Computed values

Crystal & Symmetry & Theory & Remark & ΔH$_{f}$ [eV per atom] \\
\hline
NbW$_{5}$ & P4/mmm, no. 123 & HSE06 & doubtful: it includes the strain energy of another functional's geometry & 0.0 \\
SnSi$_{7}$C$_{2}$ & Imm2, no. 44 & HSE06 & - & 0.3 \\
In$_{3}$Np & Pm$\bar{3}$m, no. 221 & r²SCAN & - & -0.3 \\
Au$_{2}$AgSb & Pmmm, no. 47 & r²SCAN & - & 0.1 \\
Al$_{5}$Rh$_{2}$Ti & P2/m, no. 10 & PBEsol & - & -0.5 \\
CrSc$_{3}$N & Pm$\bar{3}$m, no. 221 & PBEsol & not the ground state & -0.6 \\
SnMgF$_{6}$ & R$\bar{3}$, no. 148 & HSE06 & - & -3.0 \\
Cu3Ni & P4/mmm & PBEsol & - & 0.0 \\
HgMgSr$_{2}$As$_{4}$ & I$\bar{4}$m2, no. 119 & mBEEF & doubtful: it includes the strain energy of another functional's geometry & -0.8 \\
Ag$_{5}$Co$_{6}$Nb & Cmmm, no. 65 & SevenNet-l3i5 (machine-learned potential) & - & 0.3 \\
Fe$_{2}$NbCa$_{3}$S$_{9}$ & P$\bar{3}$m1, no. 164 & HSE06 & doubtful: it includes the strain energy of another functional's geometry & -1.0 \\
B4N2PAs & Pmm2 & r2SCAN+D3(BJ) & - & -0.2 \\